reconstructed bare m-HfO$_{2}$ (001), with O swapped for 2 Cl at 2.8 nm⁻², recoil ejection of HfCl from the surface, outward-normal kick to the whole HfCl group, 3 Hf-O and 1 Hf-Cl bonds to the surface, Hf 2.27 Å below the highest atom, 1.06 nm² cell, 0 K / r²SCAN / mean Bader charge ⟨q_O⟩ of its bonding partners before the recoil -1.26 e